First-principles data

With r2SCAN+rVV10, we obtain for the clean Al(111) surface after uptake of 4.8 F atoms/nm² (0.83 nm² cell) (remark: a rebuilt layer, which a real surface needn't reach; from a provisional projection) a mean ICOHP of the intact Al–Al back bonds before modification, for surface Al bonded to 1 F of the added atoms of -1.96 eV and a final-state average ICOHP of the unbroken back bonds to Al of surface Al atoms having 1 added F neighbors of -1.89 eV. Calculations on initially bare AlN(10-10), after adsorbing 4.3 H per nm² (0.93 nm² cell) with r2SCAN+rVV10 (remark: from a provisional projection) yield an ICOHP_avg,before of retained N–Al back bonds for surface N that ends up bonded to 1 added H of -6.81 eV and an average N-Al back-bond ICOHP after surface modification (unbroken bonds, surface N with 1 added H) of -5.45 eV. Calculations on the (0001) surface of α-Al$_2$O$_3$ with 15.3 HF per nm² adsorbed on the clean surface (1.37 nm² cell) with r2SCAN+rVV10 (remark: a rebuilt layer, which a real surface needn't reach; from a provisional projection) yield an ICOHP_avg,before of retained O–Al back bonds for surface O that ends up bonded to 1 added H of -5.35 eV and an average O-Al back-bond ICOHP after surface modification (unbroken bonds, surface O with 1 added H) of -4.58 eV. Calculations on initially bare NiAl(110), after adsorbing 13.0 Cl per nm² (0.92 nm² cell) with r2SCAN+rVV10 (remark: a rebuilt layer, which a real surface needn't reach; from a provisional projection) yield an ICOHP_avg,before of retained Ni–Al back bonds for surface Ni that ends up bonded to 1 added Cl of -1.55 eV and an average Ni-Al back-bond ICOHP after surface modification (unbroken bonds, surface Ni with 1 added Cl) of -1.56 eV. Calculations on initially bare RuAl(110), after adsorbing 8.0 Cl per nm² (1.00 nm² cell) with r2SCAN+rVV10 (remark: from a provisional projection; r2SCAN+rVV10's magnetism here may be an artefact) yield an ICOHP_avg,before of retained Ru–Al back bonds for surface Ru that ends up bonded to 2 added Cl of -1.94 eV and an average Ru-Al back-bond ICOHP after surface modification (unbroken bonds, surface Ru with 2 added Cl) of -1.67 eV.